First-principles data

MFM capacitor at V = 0 (film: Pca21 Hf₀.₅Zr₀.₅O₂ (001), both electrodes: TiN (111) with Ti termination), film 8 cation planes thick, ordered alloy, rock-salt TiN strained in-plane to the film, abrupt one-domain model, polarization measured against cubic fluorite, Ta-for-metal substitution in the electrode's first plane at the top interface, polarization away from the top interface | TASK on r²SCAN+rVV10 geometries (remark: the same calculation in HSE06 missed its lab check; the film became distorted at an interface) | n-type Schottky barrier with polarisation pointing away from the interface: 1.22 eV | n-type Schottky barrier with polarisation pointing towards the interface: 0.50 eV | φBp at the interface where P points from the electrode into the film: 4.09 eV | Φp (P pointing toward the interface): 4.81 eV
a shorted capacitor of wurtzite Al0.67Sc0.33N (0001) between Ru(0001) electrodes, 8 cation planes thick, ordered alloy with zigzag chains of the rarer cation, hcp Ru strained to fit the film, abrupt single-domain model, with 1/3 N removed for each outermost cation at its top interface, polarized away from the top interface | HSE06 band edges on the r²SCAN+rVV10 line-up (remark: this method missed its lab check) | n-type Schottky barrier with polarisation pointing away from the interface: 1.66 eV | n-type Schottky barrier with polarisation pointing towards the interface: 2.09 eV | φBp at the interface where P points from the electrode into the film: 2.58 eV | Φp (P pointing toward the interface): 2.16 eV
short-circuited Rh(110)/ZrO₂(001)/Rh(110) capacitor with a monoclinic (P21/c) film, film of 8 cation layers held to the polar phase's cell, 2-fold axis a along the polar phase's long axis, face-centred cubic Rh in-plane strained to the film, abrupt, single domain | PBEsol with a finer k-mesh on r²SCAN+rVV10 geometries (remark: the same calculation in HSE06 missed its lab check) | n-type Schottky barrier height ΦBn (mean of the two interfaces): 1.15 eV | mean Schottky barrier for holes at the two interfaces: 2.50 eV
a shorted capacitor of wurtzite Al0.67Sc0.33N (0001) on Mo(110) and under W(110), 8 cation planes thick, ordered alloy with zigzag chains of the rarer cation, bcc Mo and bcc W strained to fit the film, abrupt single-domain model, polarized away from the top interface | PBEsol on r²SCAN+rVV10 geometries (remark: the same calculation in HSE06 missed its lab check) | n-type Schottky barrier with polarisation pointing away from the interface: 0.74 eV | n-type Schottky barrier with polarisation pointing towards the interface: 1.15 eV | φBp at the interface where P points from the electrode into the film: 2.11 eV | Φp (P pointing toward the interface): 1.69 eV
shorted capacitor of polar (Pca21) Hf0.5Zr0.5O2 (001) on Ti-ended TiN(111) and under Ta-ended TaN(111), 8 cation planes thick, ordered alloy, rock-salt TiN and rock-salt TaN strained to fit the film, abrupt single-domain model, polarization counted from cubic fluorite, polarized away from the top interface | PBEsol on r²SCAN+rVV10 geometries (remark: the same calculation in HSE06 missed its lab check; an electrode reconstructed; the film became distorted at an interface) | n-type Schottky barrier with polarisation pointing away from the interface: 0.83 eV | n-type Schottky barrier with polarisation pointing towards the interface: 0.28 eV | φBp at the interface where P points from the electrode into the film: 3.18 eV | Φp (P pointing toward the interface): 3.73 eV
polar o-phase (Pca21) HfO₂(001) capacitor with VO₂-terminated SrVO₃(001) top and bottom electrodes shorted together, film thickness 8 cation planes, cubic perovskite SrVO₃ matched to the film, single-domain model with abrupt interfaces, polarization counted from cubic fluorite | self-consistent HSE06 on r²SCAN+rVV10 geometries (remark: the same calculation in HSE06 missed its lab check; the electrode is strained by up to 7.2%; an electrode reconstructed; sensitive to spin; a hybrid is unreliable in the metal) | n-type Schottky barrier with polarisation pointing away from the interface: 2.87 eV | n-type Schottky barrier with polarisation pointing towards the interface: 3.69 eV | φBp at the interface where P points from the electrode into the film: 3.31 eV | Φp (P pointing toward the interface): 2.48 eV
a shorted capacitor of tetragonal (P4mm) BaTiO3 (001) on SrO-ended SrRuO3(001) and under SrO-ended SrVO3(001), 17 cation planes thick, ending in TiO2, cubic perovskite SrRuO3 and cubic perovskite SrVO3 strained to fit the film, abrupt single-domain model, polarized away from the top interface | PBEsol with a finer k-mesh on r²SCAN+rVV10 geometries (remark: the same calculation in HSE06 missed its lab check; sensitive to spin; a band edge is near the Fermi level in r2SCAN+rVV10, so carriers may spill into the film) | n-type Schottky barrier with polarisation pointing away from the interface: 0.44 eV | n-type Schottky barrier with polarisation pointing towards the interface: 0.05 eV | φBp at the interface where P points from the electrode into the film: 1.38 eV | Φp (P pointing toward the interface): 1.77 eV
tetragonal P4mm BaTiO₃(001) ferroelectric capacitor with Pt(001) electrodes under short-circuit boundary conditions, 17 cation planes, BaO termination, platinum (fcc) strained to fit the film, abrupt single-domain model, strontium replacing every outermost cation at the top interface, polarization pointing away from the top | RPBE on r²SCAN+rVV10 geometries (remark: the same calculation in HSE06 missed its lab check) | n-type Schottky barrier with polarisation pointing away from the interface: 0.78 eV | n-type Schottky barrier with polarisation pointing towards the interface: 1.00 eV | φBp at the interface where P points from the electrode into the film: 1.14 eV | Φp (P pointing toward the interface): 0.91 eV
short-circuited VN(111)/Ga₀.₆₇Sc₀.₃₃N(0001)/VN(111) capacitor with a wurtzite film and V-terminated electrodes, 8-cation-layer film, minority cations ordered in zigzag chains, rocksalt VN electrodes strained to the film lattice, monodomain | RPBE on r²SCAN+rVV10 geometries (remark: the same calculation in HSE06 missed its lab check; an interface reacted; rough, as the potential in the film isn't linear) | n-type Schottky barrier with polarisation pointing away from the interface: 1.04 eV | n-type Schottky barrier with polarisation pointing towards the interface: 1.06 eV | φBp at the interface where P points from the electrode into the film: 2.09 eV | Φp (P pointing toward the interface): 2.07 eV
slab of Pca2_1 Hf₀.₅Zr₀.₅O₂(111) in contact on both sides with the (111) surface of short-circuited rhodium electrodes, single-domain ordered-alloy film of 10 cation layers, abrupt interfaces, fcc-Rh coherently strained to the film, cubic fluorite as the polarization reference | HSE06 band edges on the r²SCAN+rVV10 line-up (remark: this method missed its lab check) | n-type Schottky barrier with polarisation pointing away from the interface: 2.50 eV | n-type Schottky barrier with polarisation pointing towards the interface: 2.60 eV | φBp at the interface where P points from the electrode into the film: 3.25 eV | Φp (P pointing toward the interface): 3.15 eV
a shorted capacitor of tetragonal (P4mm) PbZr0.5Ti0.5O3 (001) between TiC(001) electrodes, 16 cation planes thick, ending in (Zr,Ti)O2 below and PbO above, ordered alloy, rock-salt TiC strained to fit the film, abrupt single-domain model, polarized toward the top interface | RPBE on r²SCAN+rVV10 geometries (remark: the same calculation in HSE06 missed its lab check; the electrode is strained by up to 7.7%; carriers spilled into the film in r2SCAN+rVV10, so barriers and fields reflect a pinned band edge, not the interface) | n-type Schottky barrier with polarisation pointing away from the interface: 0.84 eV | n-type Schottky barrier with polarisation pointing towards the interface: -0.21 eV | φBp at the interface where P points from the electrode into the film: 1.67 eV | Φp (P pointing toward the interface): 2.72 eV
shorted FeCAP made of (001)-oriented Pca21 ZrO₂ and W(110) electrodes, 8 cation planes thick, bcc W strained to fit the film, abrupt single-domain model, polarization counted from cubic fluorite, with 1/2 O removed for each outermost cation at its top interface, polarized away from the top interface | LDA on r²SCAN+rVV10 geometries (remark: the same calculation in HSE06 missed its lab check) | n-type Schottky barrier with polarisation pointing away from the interface: 1.09 eV | n-type Schottky barrier with polarisation pointing towards the interface: 1.56 eV | φBp at the interface where P points from the electrode into the film: 2.72 eV | Φp (P pointing toward the interface): 2.25 eV
shorted FeCAP made of (111)-oriented Pca21 Hf₀.₅Zr₀.₅O₂ and Ru(0001) electrodes, N = 6 cation planes, ordered solid solution, hcp Ru coherently strained to the film, abrupt single-domain slab, P measured from cubic Fm-3m fluorite, one monolayer of Pt in place of the top electrode's first plane, polarized away from the top interface | RPBE on r²SCAN+rVV10 geometries (remark: the same calculation in HSE06 missed its lab check) | n-type Schottky barrier with polarisation pointing away from the interface: 2.09 eV | n-type Schottky barrier with polarisation pointing towards the interface: 1.84 eV | φBp at the interface where P points from the electrode into the film: 2.04 eV | Φp (P pointing toward the interface): 2.29 eV
a shorted capacitor of wurtzite Al0.86Sc0.14N (0001) between Ti(0001) electrodes, 8 cation planes thick, ordered alloy with zigzag chains of the rarer cation, hcp Ti strained to fit the film, single domain | TASK on r²SCAN+rVV10 geometries (remark: the same calculation in HSE06 missed its lab check; an interface reacted) | n-type Schottky barrier with polarisation pointing away from the interface: 1.03 eV | n-type Schottky barrier with polarisation pointing towards the interface: 2.25 eV | φBp at the interface where P points from the electrode into the film: 3.52 eV | Φp (P pointing toward the interface): 2.30 eV
MFM capacitor at V = 0 (film: Pca21 Hf₀.₅Zr₀.₅O₂ (001), both electrodes: TaN (111) with Ta termination), 8 cation planes thick, ordered alloy, rock-salt TaN strained to fit the film, abrupt single-domain model, polarization counted from cubic fluorite, with 1/2 O added and 1/2 H added for each outermost cation at its top interface, polarized away from the top interface | TASK on r²SCAN+rVV10 geometries (remark: the same calculation in HSE06 missed its lab check; an electrode reconstructed) | n-type Schottky barrier with polarisation pointing away from the interface: 0.45 eV | n-type Schottky barrier with polarisation pointing towards the interface: 2.12 eV | φBp at the interface where P points from the electrode into the film: 4.92 eV | Φp (P pointing toward the interface): 3.25 eV
a shorted capacitor of polar (Pca21) ZrO2 (001) on Ti-ended TiN(111) and under Mo(110), 8 cation planes thick, rock-salt TiN and bcc Mo strained to fit the film, abrupt single-domain model, polarization counted from cubic fluorite, polarized toward the top interface | TASK on r²SCAN+rVV10 geometries (remark: the same calculation in HSE06 missed its lab check) | n-type Schottky barrier with polarisation pointing away from the interface: 1.07 eV | n-type Schottky barrier with polarisation pointing towards the interface: 1.79 eV | φBp at the interface where P points from the electrode into the film: 4.06 eV | Φp (P pointing toward the interface): 3.33 eV